Calculated properties

* TiNb2Ga2 (P4/mbm), Ta substitutional on Ti (Ta_Ti), 1 in every 6 substituted: OFR2 electronic density of states near the Fermi level (within about 0.4 eV) 0.706 states/eV per atom